Q: What does PBEsol give for a (11-20)-oriented slab of KRhF6 (roughly 8 angstroms thick)?
A: The lattice constant a is 4.965 Å, the lattice constant b is 6.523 Å, the mean distance to the nearest neighbour is 1.977 Å and the height between the outermost atoms is 6.587 Å.

Q: What does r2SCAN give for RbCrSe2 (R-3m, No. 166)?
A: The lattice constant a is 3.862 Å and the lattice constant c is 23.09 Å.

Q: What does HSE06 give for Cs2SnCl6 (cesium chlorostannate) (P-3m1, No. 164)?
A: The lattice constant a is 7.382 Å and the lattice constant c is 6.376 Å.

Q: What does r2SCAN give for the point defect Mg_{Al} in B2 ruthenium monoaluminide (Pm-3m, No. 221) (1 of 16 replaced)?
A: The lattice constant a is 2.989 Å, the mean distance from the doped site to its 8 nearest neighbours is 2.631 Å and the change in volume per atom is 0.688 %.

Q: What does r2SCAN give for YRhIn (P-62m, No. 189)?
A: The lattice constant a is 7.468 Å, the lattice constant c is 3.946 Å, the density is 8.015 g/cm³, the mean distance to the nearest neighbour is 2.848 Å and the shortest distance between two atoms is 2.743 Å.

Task: estimate the r2SCAN result for Fe substituting for Ni (4-fold site) in Ni2Mo3O8 (P63mc) (1 in 4) (remark: doubtful: a label or description may not fit the structure that was computed).
Answer: lattice constant a 5.748 Å, lattice constant c 10.23 Å, mean distance from the doped site to its 4 nearest neighbours 1.867 Å and change in volume per atom 0.821 %

Q: What does r2SCAN give for Mn3PtNi4 (Cmmm, No. 65)?
A: The lattice constant a is 5.385 Å, the lattice constant b is 10.77 Å, the lattice constant c is 3.428 Å, the density is 9.934 g/cm³, the mean distance to the nearest neighbour is 2.547 Å and the mean distance from Mn to its 12 nearest neighbours is 2.603 Å.

Task: estimate the r2SCAN result for La7Bi3N2 (I4/mmm, No. 139).
Answer: lattice constant a 5.066 Å and lattice constant c 27.07 Å

Task: estimate the r2SCAN result for Cd6SSe3Te2 (Pm).
Answer: lattice constant a 7.632 Å, lattice constant b 4.406 Å and lattice constant c 10.80 Å

Q: What does r2SCAN give for the point defect Pb_{Al} in B2 cobalt monoaluminide (Pm-3m, No. 221) (1 of 16 replaced)?
A: The lattice constant a is 2.852 Å, the mean distance from the doped site to its 8 nearest neighbours is 2.537 Å and the change in volume per atom is 3.076 %.

Task: estimate the r2SCAN result for MnIr4 (I4/m, No. 87) (remark: not the ground state).
Answer: lattice constant a 6.046 Å, lattice constant c 3.845 Å, density 19.47 g/cm³, mean distance to the nearest neighbour 2.680 Å and shortest distance between two atoms 2.679 Å

Task: estimate the r2SCAN result for Zr2Pt2Ga (C2/c, No. 15).
Answer: lattice constant a 9.388 Å, lattice constant b 5.655 Å, lattice constant c 7.112 Å, density 11.88 g/cm³, mean distance to the nearest neighbour 2.673 Å and β of the conventional cell 107.9 °

Q: What does r2SCAN give for the point defect Te_{S} (site 2 of 2) in HfZr3S6 (C2/m, No. 12) (1 of 18 replaced)?
A: The lattice constant a is 6.284 Å, the lattice constant b is 10.96 Å, the lattice constant c is 6.361 Å, the mean distance from the doped site to its 4 nearest neighbours is 2.850 Å and the change in volume per atom is 2.388 %.

Task: estimate the r2SCAN result for BaNb2O6 (barium metaniobate) (Pbam, No. 55).
Answer: lattice constant a 6.128 Å, lattice constant b 10.47 Å, lattice constant c 3.898 Å, density 5.568 g/cm³, mean distance to the nearest neighbour 1.993 Å and mean distance from Ba to its 10 nearest neighbours 2.847 Å
Measurements on BaNb2O6 (phase not stated) find a density of 5.44 g/cm³.

Task: estimate the r2SCAN result for vanadium on the zirconium site in BaZrO3 (barium zirconium oxide) (I4/mcm, No. 140) (1 of 8 replaced).
Answer: lattice constant a 5.914 Å, lattice constant c 8.338 Å, mean distance from the doped site to its 6 nearest neighbours 1.993 Å and change in volume per atom -1.934 %

Task: estimate the r²SCAN+D3(BJ) result for AgSeO3 (P21/m).
Answer: lattice constant a 3.566 Å, lattice constant b 5.347 Å, lattice constant c 7.366 Å, density 5.593 g/cm³, mean distance to the nearest neighbour 1.800 Å and β of the conventional cell 96.91 °

Task: estimate the HSE06 result for Mg2Zn3S4Se (Imm2, No. 44).
Answer: lattice constant a 3.932 Å, lattice constant b 3.944 Å, lattice constant c 27.96 Å, density 3.462 g/cm³, mean distance to the nearest neighbour 2.392 Å and shortest distance between two atoms 2.366 Å

Q: What does PBEsol give for Mg substituting for Si in Ni3Si (Pm-3m) (1 in 8)?
A: The lattice constant a is 3.476 Å, the mean distance from the doped site to its 12 nearest neighbours is 2.518 Å and the change in volume per atom is 1.319 %.

Task: estimate the HSE06+D3 result for Ge2PtSe2Te2 (C2/m, No. 12).
Answer: lattice constant a 11.32 Å, lattice constant b 3.803 Å, lattice constant c 9.248 Å, density 6.972 g/cm³, mean distance to the nearest neighbour 2.507 Å and β of the conventional cell 115.6 °

Task: estimate the r2SCAN result for the point defect Cu_{Rh} (next to 6 Lu and 3 Sn) in LuRhSn (P31m, No. 157) (1 of 9 replaced).
Answer: lattice constant a 7.573 Å, lattice constant c 3.622 Å, mean distance from the doped site to its 9 nearest neighbours 2.926 Å and change in volume per atom -0.116 %

Q: What does r2SCAN give for CdZn7S6Se2 (P1, No. 1)?
A: The lattice constant a is 3.890 Å, the lattice constant b is 6.773 Å and the lattice constant c is 13.34 Å.

Task: estimate the r2SCAN result for Cr substituting for Sn in L12 Pt3Sn (Pm-3m) (1 in 8).
Answer: lattice constant a 4.011 Å, mean distance from the doped site to its 12 nearest neighbours 2.798 Å and change in volume per atom -1.062 %

Task: estimate the r2SCAN result for the point defect Pt_{Ir} in SrIr2Ge2 (I4/mmm, No. 139) (1 of 10 replaced).
Answer: lattice constant a 4.191 Å, lattice constant c 10.87 Å, mean distance from the doped site to its 4 nearest neighbours 2.512 Å and change in volume per atom 0.242 %

Task: estimate the r2SCAN result for the point defect Hf_{Sc} in Sc2In2AlN5 (R-3m, No. 166) (1 of 8 replaced).
Answer: lattice constant a 3.177 Å, lattice constant c 38.72 Å, mean distance from the doped site to its 6 nearest neighbours 2.219 Å and change in volume per atom 0.238 %